Crystal, Space group, Functional, Theoretical band gap [eV]
MgHgIn, Pmma, r²SCAN, 0.00
MnSiP, Cmce, HSE, 0.67
NaAlSi2S6, P32, r²SCAN, 3.91
KPO3, Pnma, DD-r2SCANH, 9.74